DFT-PBE predicts that TaIrSi2 (tantalum iridium silicide) [Pmn21, #31] (+1.5% biaxial strain in the (001) plane) has a calculated E_gap of 0.00 eV.

HSE06@PBE gives ferroelectric LiTaO3 [R3c, #161] a calculated E_g^dir of 5.679 eV. Experiment gives it a smallest direct gap of 4.9 eV (298 K).